gaseous BEt2Cl, name: chlorodiethylborane by G0W0@ωB97X-D3(BJ)//ωB97X-D3(BJ) (remark: not checked against measurements) → binding energy of the occupied level numbered 12 from the HOMO, degenerate sets counted once 20.7 eV, binding energy of the occupied level numbered 13 from the HOMO, degenerate sets counted once 24.2 eV, binding energy of the occupied level numbered 14 from the HOMO, degenerate sets counted once 25.4 eV